We ran r²SCAN on AgGe2As3 (space group Cc) and found that its density is 5.53 g/cm^3, its energy above the lowest-energy combination of other phases is 73 meV atom⁻¹, its E_coh is 3.19 eV/atom and its N(EF) is 0.05 per eV per atom.
When Cd2Rb2O3 (space group P21/c) is calculated with HSE, the theoretical energy gap is 1.95 eV.
We ran r²SCAN on C15 Rh2Sr and found that its density is 8.56 g/cm^3, its energy above the lowest-energy combination of other phases is -56 meV atom⁻¹, its E_coh is 4.50 eV/atom and its N(EF) is 0.78 per eV per atom. Experimentally, it has a density of 8.605 g/cm³ (Cu2Mg type (C15)).
We ran r²SCAN on the (010) surface plane of lakargiite (ZrCaO3) and found that its specific surface energy is 1.30 J/m2.
We ran r²SCAN on delafossite AgInO2 (space group R-3m) and found that its bulk elastic modulus is 127 GPa.
When WTa4 (space group I4/m) is calculated with r²SCAN, the ωp,min over all directions is 5.94 eV, the highest Drude plasma frequency along any direction is 7.44 eV, the plasma frequency for light polarized along a is 5.94 eV, the ωp,b is 5.94 eV, the ωp,c is 7.44 eV and the √⟨v_F²⟩ is 5.30 10⁵ m/s.
We ran BEEF-vdW, on RPBE's structures on Ni5MgAs2 (100) (space group P21/m) (slab: large) and found that its BEEF-vdW hydrogen adsorption energy E_ads is -0.35 eV, its BEEF-vdW sulfur adsorption energy E_ads is -1.04 eV and its difference in adsorption energies ΔE_ads(H) − ΔE_ads(S) at the BEEF-vdW level is 0.70 eV.
When Nb2FeMg2O8 (space group C2/c) is calculated with r²SCAN, the density is 4.82 g/cm^3, the energy above the lowest-energy combination of other phases is 46 meV atom⁻¹ and the E_coh is 6.07 eV/atom.